Computed values

LiCuIn2Te3Se (Cm, #8) by HSE06 => average distance from Te to its 4 nearest neighbors 2.739 Å, average distance from Se to its 4 nearest neighbors 2.567 Å
Zn2InAl2 (I4/mmm, #139) by vdW-DF-cx => formation energy 0.07 eV per atom
BaCoF6 (R-3m, #166) by WC => calculated E_gap 0.00 eV
NaIH6 (R-3m) by r²SCAN-L => average volume per atom 18.1 Å^3/atom